Computed values

compound; case; method; remark; result
TiNBr2* dissociation into TiBr2* and N* on the N/Ti-terminated TiN(100) surface; -; harmonic transition-state theory on rev-vdW-DF2; this method missed its lab check on barriers; "log10 of the forward rate constant in s⁻¹ at 200 °C -17.5; log10 of the forward rate constant in s⁻¹ at 300 °C -12.2; log10 of the forward rate constant in s⁻¹ at 400 °C -8.5; log10 of the backward rate constant in site⁻¹ s⁻¹ at 300 °C and unit coverages 11.4"
the reaction SiH4* → SiH3* + H* on Mo(110) precovered with 10.7 O per nm²; 1.12 nm² cell; harmonic transition-state theory on RPBE//rev-vdW-DF2; "an adsorbed state may be short-lived; it may split as it lands; the layer has a lower arrangement that the search missed"; "log10 of the forward rate constant in s⁻¹ at 200 °C 5.1; log10 of the forward rate constant in s⁻¹ at 300 °C 6.3; log10 of the forward rate constant in s⁻¹ at 400 °C 7.2"
surface reaction RhCl(PF3)2(ads) + H(ads) → Rh(PF3)2(ads) + HCl(ads) on Rh(211); -; harmonic transition-state theory on optB88-vdW//rev-vdW-DF2; "the same calculation in rev-vdW-DF2 missed its lab check on barriers; a bond is so stretched that an adsorbate may be little more than its pieces; freeing the products takes more than this barrier; the barrier may be far too high, as the path may not begin at the reactant's lowest pose; probably too high; only an estimate, as no saddle converged; a reactant or product has no intact minimum"; "log10(kf/s⁻¹) at 200 °C, per site at unit coverages 1.9; log10(kf/s⁻¹) at 300 °C, per site at unit coverages 4.2; log10(kf/s⁻¹) at 400 °C, per site at unit coverages 5.8"
the reaction CHNH* → CH* + NH* on Ru(10-15); -; harmonic transition-state theory on r2SCAN+rVV10//rev-vdW-DF2; the same calculation in rev-vdW-DF2 missed its lab check on barriers; "log10 of the forward rate constant in s⁻¹ at 200 °C 4.1; log10 of the forward rate constant in s⁻¹ at 300 °C 5.7; log10 of the forward rate constant in s⁻¹ at 400 °C 6.9; log10 of the backward rate constant in site⁻¹ s⁻¹ at 300 °C and unit coverages -0.2"